Simulation summary

PdAsS in P2_13 by r2SCAN => E_f -0.41 eV atom⁻¹
tristrontium aluminate (Sr3Al2O6) in R-3 by r2SCAN => E_f -3.20 eV atom⁻¹; vs measured: Sr3Al2O6 (Pa-3): formation enthalpy -3544.7 kJ/mol, or -3.3398 eV/atom (298 K)
Ba4ZrO6 in R-3c by r2SCAN => E_f -3.10 eV atom⁻¹
half-Heusler TiNiSb by r2SCAN+rVV10 => E_f -0.56 eV atom⁻¹